DFT results

formula; symmetry; method; B_0 [GPa]
C2H6NI2; P-1; r²SCAN+rVV10; 14
Mg2Pd4CuSb; R-3m; DFT (r2SCAN); 126
Sc2CrIr5B2; P4/mbm; DFT (r2SCAN); 245
ErPtF7; P21/c; DFT (r2SCAN); 62